* InP, Ge_P, charge 0, spin 1/2, about C1 symmetry, nucleus: P with 4 In at 2.56 to 2.58 Å, 4.19 Å from the atom with the most spin: HSE06 (remark: sensitive to the k-mesh; the isotropic part lacks core polarization) ³¹P Fermi contact hyperfine constant 35.0 MHz, ³¹P anisotropic hyperfine coupling constant b (A∥ = a + 2b) 27.5 MHz